Crystal & Space group & Functional & Remark & Highest-frequency Γ mode without LO–TO splitting [cm⁻¹] \\
\hline
ZnSiO$_3$ & R3c, No. 161 & rigid-ion Morse (force field) & without LO-TO splitting & 936 \\